Computed values

loss of one H atom from adsorbed CH2CHCH2O to the Ru(0001) surface, leaving CH2CHCHO* and H* by RPBE//rev-vdW-DF2 → activation barrier from the adsorbed reactant 0.48 eV
amorphous InGaZnO4 cooled from the melt at 270 K/ps, Zn atom (bonded to 5 O; 3.17 Å from the defect) at an O vacancy (charge +2; the missing O was bonded to 1 In, 1 Ga and 2 Zn; nearest metals In at 2.4 Å, Zn at 2.4 Å, Ga at 2.6 Å, Zn at 3.0 Å and Zn at 3.2 Å) by DFT (r2SCAN) (remark: not checked against measurements; a learned potential made the glass; without the cell's charged background, about 0.2 eV higher per unit of positive charge; with the core hole its sign may differ) → initial-state Zn 1s binding-energy shift (relative to its element's mean in the defect-free film) -0.37 eV, initial-state Zn 1s binding-energy shift (relative to the same atom without the defect) -0.05 eV
gaseous GeMe4, name: tetramethylgermane by ωB97M-V without VV10//ωB97X-D3(BJ) (remark: not checked against measurements) → mean static electronic polarizability 12.4 Å³
third transition state in the aqueous cleavage of the Si-O bond of Si(OSiH3)2(OH)-OSiH3 (a cluster model of SiO2) by water (helped by H2PO4⁻), 3 further explicit waters, etchant at 1 mol/L, associative path; at this point: H transfer by B3LYP-D4/C-PCM → Si-O distance (bond to the leaving group) 1.895 Å, magnitude of the imaginary frequency 431 cm-1
CH3NCH2(ads) → CH3NCH(ads) + H(ads) on Si-terminated RhSi(011) (MnP type, axes b < a < c) by r2SCAN+rVV10//rev-vdW-DF2 (remark: not checked against measurements) → reaction energy (each species adsorbed separately) -0.07 eV
an isolated pair of neutral He and Sc atoms, lowest electronic state found by scalar-relativistic r2SCAN → energy of the next electron configuration found above the lowest (2.4 Å apart) 0.13 eV, energy of the next electron configuration found above the lowest (2.6 Å apart) 0.11 eV, energy of the next electron configuration found above the lowest (2.8 Å apart) 0.08 eV, energy of the next electron configuration found above the lowest (3 Å apart) 0.05 eV, energy of the next electron configuration found above the lowest (3.25 Å apart) 0.03 eV, energy of the next electron configuration found above the lowest (3.5 Å apart) 0.02 eV
P21/c Hf0.5Zr0.5O2 with 12.5% of the cations replaced by Al and 12.5% by Ta, stress-free, one quasi-random Hf12Zr12Al4Ta4O64 cell by r2SCAN+rVV10 → monoclinic angle 98.4 degrees, volume per cation site 33.58 Å³
gaseous GeBrI2, name: bromodiiodogermyl radical by ωB97M-V without VV10//ωB97X-D3(BJ) (remark: not checked against measurements) → mean static electronic polarizability 19.5 Å³
two-atom system of uncharged Ti and Sb in free space, lowest electronic state found, relative to the separate atoms by scalar-relativistic PBE0 (remark: not checked against measurements) → interaction energy (0.6 Å apart) 1048.7 eV, interaction energy (0.7 Å apart) 609.3 eV, interaction energy (0.8 Å apart) 378.9 eV, interaction energy (0.9 Å apart) 248.4 eV, interaction energy (1 Å apart) 167.0 eV, interaction energy (1.1 Å apart) 112.5 eV
methylated amorphous SiO2 (a model of SiOCH), with 2.8 Si-CH3 and 1.4 OH per nm², reaction O-H* + AlEt3 → O-AlEt2* + C2H6 (AlEt3 = triethylaluminium) at a full inhibitor layer of (dimethylamino)trimethylsilane (bound by SiMe3(NMe2) + H* → SiC3H9* + C2H7N; 0.7 per nm²), 1.45 nm² cell by r2SCAN+rVV10 (remark: one patch of a glass that a learned potential made; the slab may have a lower form) → Bader charge of the reacting O atom at the transition state -1.56 e, Bader charge of the reacting H atom at the transition state 0.48 e, Bader charge of the reacting Al atom at the transition state 2.40 e, Bader charge of the reacting C atom at the transition state -0.60 e
gaseous Sn(OH)4, name: tetrahydroxotin by binary-encounter-Bethe (BEB) theory on Hartree-Fock orbitals with an ωB97M-V threshold (remark: not checked against measurements) → total electron-impact ionization cross section at 100 eV 9.72 Å², total electron-impact ionization cross section at 200 eV 8.33 Å², total electron-impact ionization cross section at 500 eV 5.19 Å², total electron-impact ionization cross section at 1000 eV 3.22 Å²
α-quartz germanium(IV) oxide [P3_121], point defect B(Ge), charge 0, spin 1/2, about C1 symmetry, nucleus: Ge with 4 O at 1.73 to 1.78 Å, 1.78 Å from the atom with the most spin by DD-PBE0 on HSE06 geometries (remark: the sign means little, as η is near 1) → quadrupole coupling eQVzz/h of ⁷³Ge 7.52 MHz